Calculated properties

intermetallic Ru2Ni3Cu2 (R-3m)
functional: PBEsol
remark: without LO-TO splitting
maximum zone-center phonon frequency (no LO-TO splitting): 292 cm^-1

intermetallic Co3Sn4(0001) surface (R-3m), 8.8 Å film
functional: r2SCAN
DOS within ~0.2 eV of E_F: 0.724 states/eV per atom

TiNb (Pm-3m), (110) surface, 18.2 Å film
functional: r2SCAN
work function φ: 4.56 eV

tellurobismuthite (Bi2Te3), Ta replacing Bi, 1 in 14
functional: HSE06
calculated largest eigenvalue gap in the neighborhood of the Fermi level: 0.512 eV
net spin magnetisation per cell: 2 μ_B
largest atomic spin magnetic moment: 1.257 μ_B
expt.: undoped Bi2Te3 (R-3m): band gap = 0.15 eV (0 K)

intermetallic VIr3In2 (P4/mmm)
functional: PBEsol
DOS within ~0.2 eV of E_F: 0.689 states/eV per atom
polycrystalline shear modulus in the Voigt-Reuss-Hill approximation: 85.40 GPa
Young's modulus E in the Hill approximation: 227.0 GPa
second-order elastic constant C11: 369.0 GPa
second-order elastic constant C12: 125.3 GPa
second-order elastic constant C13: 172.6 GPa

CaC6 (calcium carbide) (P63/mmc)
functional: LDA
DOS within ~0.4 eV of E_F: 0.217 states/eV per atom

La5GeSe4 (I4/m)
functional: r2SCAN
unit cell dimension a: 9.734 Å
c: 6.140 Å

intermetallic TaNi3(0001) surface (R-3m), 6.4 Å film
functional: r2SCAN
DOS within ~0.2 eV of E_F: 0.641 states/eV per atom

MgNi2Cu3 (R-3m), (0001) surface, 18.8 Å film
functional: r2SCAN
surface energy γ: 1.25 J m⁻²

PdF4 (palladium fluoride), Co replacing Pd in a sheet, 1 in 4
functional: r²SCAN+rVV10
net spin magnetisation per cell: 2.905 μ_B
largest atomic spin magnetic moment: 2.467 μ_B

Ni13Al3 (Amm2), Zn substituting for Al (next to 2 Al and 10 Ni), 1 in 6
functional: PBEsol
ΔE_sub: 0.98 eV

TiVPt3Si5 (titanium vanadium platinum silicide) (P3m1), Ag replacing Pt (site 3 of 3), 1 in 9
functional: vdW-DF-C09
DOS within ~0.4 eV of E_F: 0.664 states/eV per atom
spin polarization ratio near the Fermi energy: 19.63 %
net spin magnetisation per cell: 3.442 μ_B
largest atomic spin magnetic moment: 1.037 μ_B

GaBNP (C2/m), sheet, 3 layers
functional: HISS+SOC
calculated direct gap E_g,dir: 3.374 eV

Sr2CaPd3Sb4 (strontium calcium palladium antimonide) (P-4m2), neutral Sb vacancy defect (site 2 of 3), 30-atom cell
functional: r²SCAN+SOC
DOS within ~0.4 eV of E_F: 0.403 states/eV per atom

Cu4Al2InBS8 (C2)
functional: HSE06
avg. distance from B to its 4 NNs: 1.977 Å
avg. distance from In to its 4 NNs: 2.421 Å

intermetallic VCr4Al (F-43m)
functional: HSE12s
DOS within ~0.4 eV of E_F: 0.372 states/eV per atom